First-principles data

Within r2SCAN ΔSCF on HSE06 geometries, a Si atom (bonded to 1 P at 2.29 Å and 3 Si at 2.32 to 2.34 Å; bonded to the added P; 2.3 Å into the Si from the interface) at a Si dangling bond (backed by three Si, a model of the Pb1 centre) with P in place of the Si (charge 0; 0.9 Å into the Si from the interface) in a stack of Si4O5N2 on Si(001) (remark: atoms' shifts narrowly missed their lab check; one small model of the interface; the frozen core made Si's shifts 12% too large in test molecules) is found to have an EB(Si 2p, with defect) − EB(Si 2p, same atom without defect) of 0.42 eV.
A surface Ti atom (bonded to 5 N, and to N of the adsorbate; 0.1 Å below the adsorbate-free surface's top heavy atom; one of 2 alike) beside the adsorbed product of the step SiH2(NEt2)2 → SiH2(NEt2)* + NEt2* on clean (100)-oriented TiN surface (adsorbate coverage of 0.86 per nm²) was studied in r2SCAN ΔSCF on r2SCAN+rVV10 geometries (remark: its lab check passed, but had no case like this; the program warned about the relaxation's electronic state; the product may have lower forms), where its XPS chemical shift of Ti 2p3/2 from the substrate component equals 0.05 eV, its Ti 2p3/2 core-level shift excluding final-state screening, relative to the same line of the substrate equals 0.16 eV and its screening component of the substrate-referenced titanium 2p3/2 binding-energy shift equals -0.11 eV.
the aqueous cleavage of the Si-Si bond of Si(OH)F-Si on an edge of a ten-atom silicon cage capped with H, as on a (100) face (a cluster model of silicon), by HF with H3O⁺ (3 more waters included explicitly, 1 mol dm⁻³ etchant with its components already associated, proceeds associatively) was studied in LC-ωPBE-D3(BJ)/SMD//B3LYP-D4 (remark: this method missed its lab check), where its ΔG of the reactant complex vs. separated reactants (25 °C) equals 23.4 kJ/mol, its G(TS1) − G(separated reactants) for Si–F bond formation with H transfer at 25 °C equals 53.6 kJ/mol, its free energy of intermediate 1 (adduct) at 25 °C with respect to the separated reactants equals 37.7 kJ/mol, its Gibbs free energy of TS2 (Si–Si cleavage and H transfer) relative to the separated reactants at 25 °C equals 107.7 kJ/mol, its ΔG(IM2) relative to isolated reactants (bond cleaved, new group on central atom, T = 25 °C) equals 99.1 kJ/mol and its ΔG(separated reactants → product complex) at 25 °C equals -69.4 kJ/mol.
Within HSE06 on r2SCAN geometries, an In atom (bonded to 6 O and 1 H; to 6 O without the defect; 2.23 Å from the defect) at interstitial H (charge -1; as H on metal; nearest metals In at 1.7 Å, In at 2.2 Å, In at 2.6 Å, In at 2.8 Å and In at 2.9 Å) in amorphous In2O3 (remark: such values missed their lab check, which had only other elements; a learned potential made the glass; usually not the lowest form at this charge) is found to have a QCC C_Q for In-115 of 239 MHz.
CH3CH(CH3)OH* → CH3C(CH3)OH* + H* on Rh(111) precovered with 3.0 CH2CHCH2/nm² (A = 1.01 nm²) was studied in RPBE//rev-vdW-DF2 (remark: the reactant is unbound in this method, so this means little), where its Ea from the adsorbed reactant equals 1.75 eV.
an excess Zn atom in non-crystalline Ru50Ti50 (initially placed in the largest voids and relaxed, averaged over sites) was studied in r2SCAN (remark: not checked against measurements; a learned potential made the glass), where its solution energy with respect to elemental bulk Zn equals 0.22 eV.
The removal of one surface atom as SiCl3(g) on initially unpassivated 4H-SiC(11-20) with 18.6 nm⁻² adsorbed Cl (cell area 1.07 nm²) was studied in RPBE//r2SCAN+rVV10 (remark: not checked against measurements; a rebuilt layer, which a real surface needn't reach; an upper bound), where its removal energy at the easiest site found, with any ligands taken from the surface equals -0.84 eV.
Within HSE06 + transition-state theory with r2SCAN prefactors, a-InGaZnO4 (cooled at 270 K/ps) with interstitial H (sample #1, 168 atoms) (remark: a learned potential made the glass; the activation energy is too high, to judge by measurements) is found to have a lg(D / cm² s⁻¹) at 100 °C for q = +1 of -18.7.
Within transition-state theory with Eckart tunneling on PBE0-D3(BJ)//ωB97X-D3(BJ), TiClI3 + HCl → TiCl2I2 + HI (gas-phase protonolysis) (remark: the same calculation in ωB97M-V missed its lab check on rates) is found to have a base-10 logarithm of the limiting high-pressure rate constant k∞ in cm³ molecule⁻¹ s⁻¹ at 100 °C of -18.7, a base-10 logarithm of the limiting high-pressure rate constant k∞ in cm³ molecule⁻¹ s⁻¹ at 200 °C of -17.4, a base-10 logarithm of the limiting high-pressure rate constant k∞ in cm³ molecule⁻¹ s⁻¹ at 300 °C of -16.5 and a base-10 logarithm of the limiting high-pressure rate constant k∞ in cm³ molecule⁻¹ s⁻¹ at 400 °C of -15.8.
Within r2SCAN with half a core hole, an O atom (neighbours Ga at 1.85 Å (which has 4 O), Ga at 1.88 Å (4 O), Zn at 1.97 Å (4 O)) in amorphous Ga-Zn oxide (Ga:Zn = 2:1) (defect-free, quenched sample 8, rearranged to a lower form, 1 eV broadening, energy scale calibrated to ZnO's measured peak) (remark: not checked against measurements; a learned potential made the glass) is found to have a maximum cross-section σ_max of the 1st of 2 O K-edge absorption peaks of 1.27 Mb and an oxygen K-edge photoabsorption cross section at peak 2 of 2 of 0.48 Mb.
an anatase-based superlattice with TiO2 and HfO2 layers parallel to the (100) plane (2 and 1 cation planes in turn, stress-free, space group Imma, the ideal anatase cell's axes) was studied in PBEsol (remark: not checked against measurements; functionals give different space groups), where its a equals 3.837 angstrom, its b lattice parameter equals 3.869 angstrom, its unit-cell dimension c equals 9.883 angstrom and its unit-cell volume per formula unit (V/Z) equals 36.68 Å³.
aqueous-phase Si–Br bond cleavage by H2O in a Si(SiH3)3–Br cluster representing silicon after halogen etching (A-type (associative) path, +1 explicit H2O, neat water) was studied in DLPNO-CCSD(T)/CBS//B3LYP-D4 plus ωB97M-V/SMD solvation (remark: this method missed its lab check; no saddle was found, so a constrained structure stands in for it), where its Gibbs free energy of TS2 (Si–Br bond cleavage with H transfer) relative to the separated reactants at 25 °C equals 82.3 kJ/mol.
Within ωB97X-D3(BJ), an intermediate in the gas-phase formation of Hf(CH3)Cl3 and Ga(CH3)2Cl from HfCl4 and Ga(CH3)3 via ligand exchange (singlet, not on the pathway, new bonds present alongside those to be cleaved) is found to have a molar entropy at 298 K and 1 bar referenced to the isolated reactants of -184.2 J/(mol K), a r_Hf–Ga (extra reactant–reactant bond) of 2.79 angstrom, a Mayer bond order for the additional inter-reactant Hf-Ga bond of 0.16, a r_Hf–C (extra reactant–reactant bond) of 2.67 angstrom, a Mayer bond order for the additional inter-reactant Hf-C bond of 0.31 and a total Hirshfeld charge of the reactant 1 fragment of -0.16 e.
Within r2SCAN, an O atom (of a hydroxyl; neighbours Zn at 2.04 Å (which has 5 O), Ga at 2.10 Å (5 O), Zn at 2.15 Å (5 O); H at 0.973 Å; 0.97 Å from the defect) at interstitial H (charge -1; as a hydroxyl; nearest metals Zn at 2.5 Å, Ga at 2.5 Å, Zn at 2.6 Å, Ga at 2.7 Å and Zn at 2.8 Å) in amorphous In-Ga-Zn oxide (In:Ga:Zn = 1:1:2) (remark: such values missed their lab check; a learned potential made the glass; metals trap two of the electrons, and in HSE06 such forms are almost never as stable as charge +1; includes a lasting rearrangement of the glass) is found to have a ¹⁷O C_Q of -5.81 MHz and a quadrupolar asymmetry parameter ηQ of 0.48.
Selenium replacing arsenic neighboring a gallium vacancy in zincblende GaAs [F-43m, no. 216] (lowest-energy configuration for each charge state) was studied in HSE06, where its relaxation volume at charge -2, Fermi level at the top of the valence band equals -12.9 Å³, its V_rel (q = -2, EF = CBM) equals -50.4 Å³, its formation energy shift per percent of tensile biaxial (001) strain, q = -2, at EF = EV equals 67 meV/%, its rate of change of the formation energy with uniaxial-stress tensile strain along [110], q = -2, Fermi energy at the valence band edge, lowest value over orientations equals 30 meV/% and its formation energy change per unit tensile strain under [110] uniaxial stress, highest value over orientations, q = -2, EF at the valence band maximum equals 35 meV/%.
A palladium interstitial defect in 3C-GaP was studied in DD-RSH-CAM (remark: this charge state isn't settled), where its Pd–P nearest-neighbour bond length for charge +2 equals 2.35 angstrom.
A top Sn atom (originally bonded to 5 O and 1 F) carrying 1 NH3 on fluorinated (110)-oriented rutile SnO2 with a surface fluorine concentration of 9.3 atoms nm⁻² (cell area 1.29 nm²) was studied in r2SCAN+rVV10 (remark: a state may be metastable; sensitive to the slab's thickness), where its net Bader charge on the Sn atom equals 2.57 e, its sum of the Bader charges of the ligands equals 0.23 e, its outward atomic displacement of Sn equals -0.09 angstrom, its minimum Sn-surface bond length equals 2.05 angstrom and its CN of Sn to the surface (remaining bonds, excluding ligands) equals 5.
Within r2SCAN on HSE06 geometries, lanthanum replacing hafnium neighboring lanthanum replacing hafnium in hafnon (HfSiO4) (charge -1, spin 1/2, about C2h symmetry, nucleus: Si with 4 O at 1.60 to 1.61 Å, 1.61 Å from the atom with the most spin, mean of 2 alike) is found to have a N↑ − N↓ in the atom's Voronoi cell of -0.007 electrons.
one adsorbed titanium atom at a step with a triangular microfacet (B type) on the (111) surface of palladium was studied in transition-state theory on r2SCAN+rVV10 with PBEsol's prefactor (remark: this method missed its lab check on barriers; the adatom is metastable, as it's lower once it enters or rearranges the surface; the slab's magnetism may be an artefact; the prefactor is assumed, and may be tenfold off), where its step-edge exchange rate per path for adatom descent at 25 °C equals 1.7e+10 s⁻¹, its step-edge exchange rate per path for adatom descent at 100 °C equals 5.1e+10 s⁻¹ and its step-edge exchange rate per path for adatom descent at 250 °C equals 1.8e+11 s⁻¹.
Within PBEsol, tin hopping between interstitial positions in rutile GeO2 [P42/mnm, no. 136] (path: the lowest for long-range travel along one line, charge +4) (remark: not checked against measurements) is found to have a migration barrier of 2.14 eV, an activation volume for migration (positive when the barrier increases with pressure) of 0.4 Å³, a strain derivative of the migration barrier for biaxial strain in the (001) plane (tensile positive) of -93 meV/%, a smallest signed change in migration barrier per unit tensile strain over all orientations, uniaxial stress along [100] of -147 meV/% and a highest change in migration barrier per unit tensile strain over all orientations, uniaxial stress along [100] of 101 meV/%.
Vanadium on a lattice site in α-Ge (at the measured lattice, charge -1, spin 1, about Td symmetry, nucleus: Ge with 4 Ge at 2.44 to 2.45 Å, 6.19 Å from the atom with the most spin, mean of 12 alike) was studied in HSE06 (remark: the isotropic part lacks core polarization), where its ⁷³Ge Fermi contact hyperfine interaction equals 1.42 MHz and its ⁷³Ge axial hyperfine parameter b (defined by A∥ = a + 2b) equals 0.12 MHz.
Within r2SCAN+rVV10 on rev-vdW-DF2 geometries, an ordered monolayer of the thiol C8H18S (R-SH → RS* + H*, R = octyl, H* on a surface anion) on pristine (010) surface of β-Ga2O3 (packing density 1.46 molecules/nm², 1 per supercell) (remark: this kind of calculation missed its lab check; such changes were mostly too negative) is found to have a Φ_coated − Φ_uncoated (step in E_vac at zero band bending) of -1.32 eV.
the reaction CoCp2* → Co(Cp)* + (Cp)* on Co/Si-terminated CoSi(100) precovered with 10.2 H per nm² (1.56 nm² cell) was studied in harmonic transition-state theory on optB88-vdW//rev-vdW-DF2 (remark: the same calculation in rev-vdW-DF2 missed its lab check on clean surfaces' barriers; a lower path may have been missed; DFT didn't follow the whole path; may be too fast, as any rise to the separated fragments isn't counted), where its log10 of the reactive sticking coefficient at 300 °C, neglecting site blocking by the layer equals -6.4.
gaseous Mo(PhEt) (name: (ethylbenzene)molybdenum) was studied in CCSD(T)//ωB97X-D3(BJ) (remark: not checked against measurements), where its VIE equals 5.80 eV, its adiabatic ionisation energy equals 5.77 eV, its vertical electron affinity (VEA) equals 0.61 eV, its EA_ad equals 0.69 eV and its VDE of the anion equals 0.64 eV.
gaseous SiMe3(CH2tBu) (name: trimethyl(neopentyl)silane) was studied in binary-encounter-Bethe (BEB) theory on G0W0 levels//ωB97X-D3(BJ) (remark: not checked against measurements), where its total ionisation cross section σ_ion for 100 eV electrons equals 27.0 Å², its total ionisation cross section σ_ion for 200 eV electrons equals 21.0 Å², its total ionisation cross section σ_ion for 500 eV electrons equals 12.1 Å² and its total ionisation cross section σ_ion for 1000 eV electrons equals 7.26 Å².
The etch step (*Si)2Si(OH)2 + H2O(g) + H2O(g) → (*Si)Si(OH)3 + *SiH + H2O(g) (H2O breaking the Si-Si back bond, with a second H2O as the proton's relay; once the site has reacted with 1 H2O) on Si0.5Ge0.5(100)(2×1) with two H per dimer (one on each atom) (initial d(Si–O) = 1.64 and 1.65 Å, d(Si–Si) = 2.36 and 2.36 Å at the reacting Si, 2.36 Å bond cleaved, 1.22 nm² supercell) was studied in transition-state theory on rev-vdW-DF2//r2SCAN+rVV10 (remark: r2SCAN+rVV10 missed its lab check on barriers; one random arrangement of the alloy), where its base-10 logarithm of the first-order rate constant in s⁻¹ for reaction of the adsorbed reactant at 25 °C equals -13.2, its base-10 logarithm of the first-order rate constant in s⁻¹ for reaction of the adsorbed reactant at 250 °C equals -2.8 and its base-10 logarithm of the first-order rate constant in s⁻¹ for reaction of the adsorbed reactant at 600 °C equals 2.6.
the gas-phase oxidative addition MoBr4 + CH4 → MoH(CH3)Br4 was studied in ωB97X-D3(BJ), where its entropy of reaction at 298 K and 1 bar equals -136.6 J/(mol K) and its zero-point energy difference (products minus reactants) equals 3.3 kJ/mol.
The F_Ir–O_Ir defect pair, with both F and O off-center, in Ir [Fm-3m, no. 225] (108-site cell, pair separation 2.36 Å (lattice sites 2.72 Å apart), no host neighbours in common, CN(F–Ir) = 3, CN(O–Ir) = 2) was studied in r2SCAN (remark: this method missed its lab check on indium's pairs in Cu and Ag; may include binding to the vacancies beside the guests; the interaction reaches far, so further shells and periodic images may matter), where its E_bind (> 0 attractive, < 0 repulsive) equals 0.555 eV.
Within r2SCAN+rVV10, the reaction O-WCl4* + AlEt3 → O-WEtCl3* + AlEt2Cl (ligand swap with a co-reactant; following O-H* + WCl5 → O-WCl4* + HCl; the grafted W is bonded to one O and one OH of the surface) on α-cristobalite SiO2(101) with 4.9 Q3 silanols (single Si-OH) per nm² (surface supercell of 1.63 nm²) is found to have a r(W-C), bond formed, in the product geometry of 2.10 angstrom.
Within rev-vdW-DF2, a bilayer of ZrSSe (Se-Zr-S from the bottom) on ZrS2 in AbC BaC stacking (sites lettered from the bottom, anions in capitals, strained to a common lattice) (remark: not checked against measurements; sensitive to the choice of valence shells) is found to have an energy difference relative to the AbC AcB stacking configuration of 3.23 meV per unit cell and a van der Waals gap (distance between facing atomic planes) of 3.037 angstrom.
H3PO4-mediated Si–O bond scission in the SiO2 model cluster Si(OH)3-OSi(OH)3 in water (cluster-continuum, 1 added explicit waters, etchant at 1 M, addition–elimination via an adduct) was studied in PBE0-D3(BJ)/SMD//B3LYP-D4 (remark: this method missed its lab check), where its ΔG(separated reactants → product complex) at 25 °C equals 11.9 kJ/mol.
gas-phase e⁻ + GaH2(hmds) → [GaH2]⁺ + hmds + 2 e⁻ (dissociative electron-impact ionization) (hmds: bis(trimethylsilyl)amido) was studied in ωB97M-V//ωB97X-D3(BJ) (remark: not checked against measurements), where its 0 K thermochemical limit for the reaction equals 11.06 eV.